According to PBEsol, monoclinic Zn2Cd2SeTe3 (#5) (remark: without LO-TO splitting) has a top zone-centre optical mode of 201 cm^-1.

At the PBE level, ZrSiO4 (C2221) shows an enthalpy of formation of -3.0 eV atom⁻¹. Measurements on ZrSiO4 (zircon, I41/amd) find a formation enthalpy of -2023.8 kJ/mol (298 K).

According to PBE, hexagonal Y2O3 (yttrium(III) oxide) (#191) has a calculated bandgap of 1.9 eV. When Y2O3 (Ia-3) is measured, the band gap is 5.6 eV (approximate value).

At the PET-OMAD-S+D3(BJ) (machine-learned potential) level, GeSi5N8 (I-4) (+3% biaxial strain in the (110) plane) shows an elastic strain energy of 27.17 meV per atom and an average in-plane stress (σ_xx + σ_yy)/2 (tensile > 0) of 14.28 GPa.

According to PBEsol, tetragonal Li2BC2 (#139) has a calculated bandgap of 0.0 eV.

At the PBEsol level, orthorhombic Mg3Sb2As2P2 (#35) shows a mean atomic volume of 26 Å³/atom.

At the r²SCAN level, tetragonal LiInSe2 (LISe) (#115) shows a hole conductivity effective mass (directional harmonic mean) of 0.488 mₑ.

According to PBE, orthorhombic ordered Sc0.5Al0.5N (#59) has a mean atomic volume of 10 Å³/atom.

At the PET-OMat-S+D3(BJ) (machine-learned potential) level, rhombohedral molybdenum(IV) sulfide (under an applied pressure of 1 GPa) shows a frequency of the lowest Γ-point optical mode (negative values denote imaginary frequencies) of 286.1 cm^-1.

At the PBE level, rhombohedral CrNbCN (#160) (remark: doubtful) shows a mean density of states in a window of roughly ±0.2 eV centred on E_F of 0.305 states/eV per atom and a spin polarization around the Fermi energy of -26.21 %.

According to PBEsol, VTaO4 (I-4m2) (-3% biaxial strain in the (110) plane) has an ε_zz (z normal to the (110) plane) of 3.187 %.

According to PBEsol, cubic Sr2ScReO6 (#225) (+1.5% (001) biaxial strain) has a mean atomic volume of 13 Å³/atom.

At the PBEsol level, rhombohedral PbSb2O6 (lead metaantimonate) (#146) shows a density of 6.848 g cm⁻³, an average nearest-neighbor distance ⟨d_NN⟩ of 2.056 Å, an a of 5.622 Å, a lattice parameter c of 14.53 Å and a mean distance d_avg of the 6 nearest atoms from the Pb site of 2.574 Å.

According to MACE-MPA-0 (machine-learned potential), rhombohedral ordered Cd0.2Hg0.8S (#160) has a frequency of the lowest Γ-point optical mode (negative values denote imaginary frequencies) of 19.62 cm^-1.

At the MACE-MPA-0 (machine-learned potential) level, trigonal SrCaCd4Sb4 (#164) (-1% (0001) biaxial strain) shows a mean atomic volume of 30 Å³/atom.

According to PBEsol, IrAl5 (R-3c) (-1.6% biaxial strain in the (0001) plane) has an a of 4.596 Å, a lattice parameter c of 28.91 Å, a density of 6.161 g cm⁻³, an average nearest-neighbor distance ⟨d_NN⟩ of 2.643 Å, a shortest Ir nearest-neighbour distance of 2.658 Å and a longest Ir–neighbour distance in the first coordination sphere of 2.847 Å.

At the HSEsol level, trigonal B3AsSb2 (#156) shows a calculated minimum direct energy gap of 1.127 eV.

According to MACE-MPA-0 (machine-learned potential), Re2MoO9 (P4/mmm) (-3% uniaxial strain along [110]) has a mean atomic volume of 14 Å³/atom.

According to LDA, trigonal GeBi2Sb2Te7 (#156) (remark: doubtful: the gap is so narrow that the bands may be inverted) has a hole conductivity effective mass (directional harmonic mean) of 0.055 mₑ.

According to PBE, Zn3SSeTe (P3m1) (remark: without LO-TO splitting) has a top zone-centre optical mode of 289 cm^-1.

At the MACE-MPA-0 (machine-learned potential) level, InCuAl2O4 (P-6m2) shows an enthalpy of formation of -2.2 eV atom⁻¹.

According to PBE+D3(BJ), Se (Pm-3m) has a mean density of states in a window of roughly ±0.2 eV centred on E_F of 0.479 states/eV per atom, an average v_F of 16.35 10⁵ m/s and an energy relative to the P3121 phase of 104.9 meV per atom.

At the PBEsol+U level, orthorhombic TiSiO4 (titanium orthosilicate) (#65) shows a m_e* of 0.86 mₑ.

According to PBE, rhombohedral PdAu2In3 (#160) has an a of 4.606 Å, a lattice parameter c of 22.59 Å, a density of 10.14 g cm⁻³, an average nearest-neighbor distance ⟨d_NN⟩ of 2.761 Å, a shortest In nearest-neighbour distance of 2.722 Å and a longest In–neighbour distance in the first coordination sphere of 3.449 Å.